{"compound": "tetragonal SnHfSi2O8", "space_group": "I-4m2, #119", "method": "DFT (LDA)", "CBM effective mass [m₀]": 0.42}
{"compound": "Zn4SSeTe2", "space_group": "Amm2", "method": "PBEsol+U", "CBM effective mass [m₀]": 0.13}
{"compound": "monoclinic ordered W0.5Mo0.5S2", "space_group": "Cm, #8", "system": "(100)-plane biaxial strain: -1.2%", "method": "DFT-PBE", "remark": "doubtful", "CBM effective mass [m₀]": 0.58}
{"compound": "monoclinic ordered MoSe0.25Te1.75", "space_group": "Pm, #6", "system": "(001)-plane biaxial strain: -2.4%", "method": "vdW-DF-C09", "remark": "doubtful", "CBM effective mass [m₀]": 0.45}
{"compound": "monoclinic Al4N3F3", "space_group": "C2, #5", "method": "DFT-r2SCAN", "CBM effective mass [m₀]": 0.38}
{"compound": "ScAlO3", "space_group": "R3c", "system": "+3% biaxial strain in the (0001) plane, other dimensions held", "method": "DFT-PBE", "remark": "doubtful", "CBM effective mass [m₀]": 3.59}
{"compound": "AgP2BiSe6", "system": "nanosheet, both in-plane lattice constants changed by -3%", "method": "revPBE+D3(BJ)", "remark": "doubtful", "CBM effective mass [m₀]": 0.23}
{"compound": "Ba3HfTi2O9", "space_group": "Pmm2", "system": "+0.8% biaxial strain in the (001) plane", "method": "WC", "CBM effective mass [m₀]": 0.74}
{"compound": "monoclinic AlGa3PAs3", "space_group": "Cm, #8", "system": "+2.4% biaxial strain in (010), no Poisson relaxation", "method": "DFT-r2SCAN", "CBM effective mass [m₀]": 0.08}
{"compound": "monoclinic PtP2SnSe6", "space_group": "C2, #5", "system": "under uniaxial strain of -1% in the [001] direction", "method": "DFT-PBE", "CBM effective mass [m₀]": 0.54}
{"compound": "Pb2SnTiO6", "space_group": "Pmm2", "method": "DFT-PBEsol", "CBM effective mass [m₀]": 0.60}
{"compound": "rhombohedral Hf8O13", "space_group": "R-3, #148", "method": "DFT-PBE", "remark": "doubtful", "CBM effective mass [m₀]": 0.72}
{"compound": "half-Heusler ScPtSb", "space_group": "F-43m", "method": "rev-vdW-DF2", "CBM effective mass [m₀]": 1.15}
{"compound": "BaSnCO", "space_group": "P3m1", "system": "on the lattice of PbSnCO", "method": "rev-vdW-DF2", "CBM effective mass [m₀]": 0.11}
{"compound": "orthorhombic silver sulphate", "system": "(100)-plane biaxial strain: -1%", "method": "DFT-r2SCAN", "CBM effective mass [m₀]": 0.47}
{"compound": "tetragonal Hf2PbBaO6", "space_group": "P4/mmm, #123", "system": "-2.4% biaxial strain in (001), no Poisson relaxation", "method": "DFT-r2SCAN", "CBM effective mass [m₀]": 0.65}